Calculated properties

1. Zr(OiPr)4 adsorbed on hydroxylated α-Al2O3(0001), with 15.3 bridging OH per nm², intact molecule, surface coverage 0.73 nm^-2: ωB97M-V//r²SCAN+rVV10 (remark: not checked against measurements; counts from the monomer, though the vapour can be largely dimers) adsorption energy (negative if bound) -2.20 eV
2. EtI adsorbed on amorphous SiO2 with 4.1 F per nm², intact molecule, surface coverage 0.69 nm^-2: RPBE-D3//r²SCAN+rVV10 (remark: not checked against measurements; one small patch, and a learned potential made the glass; the surface is metastable, as it has a lower form) adsorption energy (negative if bound) -0.46 eV